Simulation summary

When an O atom (bonded to 2 Ga and 1 Zn at 1.78 to 1.98 Å) in amorphous InGaZnO4 (defect-free, quenched sample 8) is calculated with LAK on r2SCAN geometries (remark: such values missed their lab check; a learned potential made the glass), the quadrupole coupling C_Q of ¹⁷O is 4.10 MHz.